Calculated properties

## Al2O3/Si(001) stack, Al atom (bonded to 3 O at 1.81 to 1.96 Å and 1 Al at 2.66 Å; 1.3 Å from the defect's centre; 4.6 Å into the amorphous Al2O3 from the interface) at an O vacancy (charge 0; 3.8 Å into the amorphous Al2O3 from the interface) in a stack
HSE06 results
remark: one small model of the interface; includes a wider rearrangement of the stack
intrinsic-atomic-orbital (IAO) charge of Al (ground state): 0.83 e